Computed values

At the transition-state theory on r²SCAN+rVV10 with PBEsol's prefactor level, a single Rh adatom at a B step (with a triangular microfacet) of Hf(0001) (remark: this method missed its lab check on barriers; the program warned about an electronic state; the slab's magnetism may be an artefact) shows a rate per path of descending the step by a hop (25 °C) of 7.4e-17 s⁻¹, a rate per path of descending the step by a hop (100 °C) of 4.1e-11 s⁻¹, a rate per path of descending the step by a hop (250 °C) of 0.00014 s⁻¹ and a rate per path of descending the step by a hop (400 °C) of 0.61 s⁻¹.
According to DFT (r2SCAN), interstitial gold (Au$_{i}$) in wurtzite gallium(III) nitride in P6$_{3}$mc, #186 (net charge +1 e) (remark: such values missed their lab check, which had only other elements) has an initial-state Ga 2p binding-energy shift from the perfect crystal (one atom 5.1 Å from the defect's centre) of 0.76 eV.
At the ωB97X-D3(BJ) level, gaseous Y(NH2)(NMe2)2⁺ (doublet, cation of: amidobis(dimethylamido)yttrium) shows a shortest Y-N distance (center to ligand) of 2.068 Å, a longest Y-N distance (center to ligand) of 2.397 Å, a smallest N-Y-N angle of 100 degrees and a largest N-Y-N angle of 114 degrees.
According to hybrid DFT (HSE06), a lithium atom occupying an aluminum lattice site adjacent to a calcium atom occupying an aluminum lattice site (Li$_{Al}$–Ca$_{Al}$) in wurtzite aluminum nitride in P6$_{3}$mc, #186 (charge 0, spin 1/2, about C1 symmetry, nucleus: Al with 4 N at 1.84 to 1.99 Å, 1.99 Å from the atom with the most spin) (remark: the isotropic part lacks core polarization) has a principal ²⁷Al hyperfine value (smallest in size) of -1.06 MHz, a principal ²⁷Al hyperfine value (middle in size) of -6.30 MHz and a principal ²⁷Al hyperfine value (largest in size) of -7.10 MHz.